monoclinic SnSSe [Cc], +0.8% axial strain in the [010] direction | MACE-MPA-0 (machine-learned potential) | energy relative to the unstrained structure: 0.056 meV/atom | uniaxial normal stress (compression negative): 0.073 GPa
hcp Co [P63/mmc] | DFT (LDA) | net magnetization: 1.50 Bohr magnetons per atom; vs expt.: saturation moment per atom = 1.7 μB (hcp)